Computed values

* zinc-blende CdS (F-43m): derived from AMSET without the carriers' screening of phonons (r2SCAN's bands fitted to HSE06's, with spin-orbit coupling), and from the phonons' Boltzmann equation (r2SCAN) peak figure of merit with electrons at 900 K for the lattice scaled from 300 K 0.104
* AgIn₃As₂Te₂ (P4̄m2, No. 115): HSEsol computed band gap 0.40 eV
* LiAlSnS₄ (I4̄, No. 82): rev-vdW-DF2 formation energy -0.93 eV/atom
* Y₃AlO₆ (R3̄, No. 148): hybrid DFT (HSE06) volume 13.0 Å³/atom
* Ca₃SnF₂ (Cmcm, No. 63): DFT (r2SCAN) formation energy -2.50 eV/atom
* (101)-oriented Ba₂CaWO₆ surface (I4/m, No. 87): DFT (r2SCAN) surface energy 1.17 J/m2
* Ti₅Nb₅Ge₆ (Amm2, No. 38): DFT (r2SCAN) largest atomic moment 0.33 μB, magnetisation 0.00 T, size of the spin polarisation at Fermi level 0.00 %, lead of parallel spins over the best other order -7 meV per magnetic atom
* HfFeAl (Cmcm, No. 63): DFT (r2SCAN) formation energy -0.39 eV/atom
* Hf₂ZrO (Cc, No. 9): DFT (r2SCAN) volume 17.4 Å³/atom
* CuInCr4Te8 (F-43m): DFT (r2SCAN) volume 27.2 Å³/atom
* ScRuSi (Pnma, No. 62): DFT (r2SCAN) density 6.04 g/cm³, energy above competing phases 32 meV/atom, cohesive energy 5.93 eV/atom, states at Fermi level 0.81 per eV per atom
* popovite (Cu₅O₂(AsO₄)₂): Meep, on r2SCAN+U with the gap of HSE06 wire grid's extinction ratio at 365 nm 0.8 dB, wire grid's transmittance at 365 nm 94 %
* La₂SbO (P4/nmm, No. 129): the Boltzmann equation for a metal (on r2SCAN's electron-phonon coupling, with PBEsol's spin-orbit correction) mean free path of electrons at 300 K in r2SCAN, with any correction for spin-orbit coupling 5.2 nm, phonon-limited resistivity at 300 K in r2SCAN, with any correction for spin-orbit coupling 46.86 μΩ cm, resistivity at 300 K of a square wire 8 nm wide in r2SCAN, with any correction for spin-orbit coupling 44.3 μΩ cm, Drude lifetime of the electrons at 300 K 10.1 fs, ratio of the highest to the lowest resistivity by direction in r2SCAN, with any correction for spin-orbit coupling 7.97, phonon-limited resistivity at 300 K along the best direction in r2SCAN, with any correction for spin-orbit coupling 33.20 μΩ cm
* Ba₅Pa₃O₁₂ (P2₁/c, No. 14): DFT (r2SCAN) (remark: the magnetic order is undecided) largest atomic moment 0.27 μB, magnetisation 0.03 T, size of the spin polarisation at Fermi level 100 %, lead of parallel spins over the best other order 1 meV per magnetic atom
* PaHfCo₂ (P2₁/m, No. 11): DFT (r2SCAN) bulk modulus 159 GPa
* Ce3Th4O14 (C2/m): DFT (r2SCAN) net magnetic moment 0.00 μB/atom